1. distorted cubic TaN(100) without adsorbates, surface Ta atom (bonded to 5 N, and to O of the adsorbate; 0.6 Å below the adsorbate-free surface's top heavy atom; one of 2 alike) beside reacted EtCOOH (split into C3H5O2 (on Ta) and H (on Ta)), coverage 0.65 per nm²: r2SCAN ΔSCF on r2SCAN+rVV10 geometries (remark: its lab check passed, but had no case like this; the thin slab distorts; the surface is metastable, as it has a lower form; the slab is probably too thin, so it may be 0.4 eV off; other products may be lower) core-level Ta 4f7/2 binding-energy shift (relative to the substrate's own line) -0.09 eV, initial-state part of the Ta 4f7/2 shift (relative to the substrate's own line) -0.21 eV, final-state (screening) part of the Ta 4f7/2 shift (relative to the substrate's own line) 0.12 eV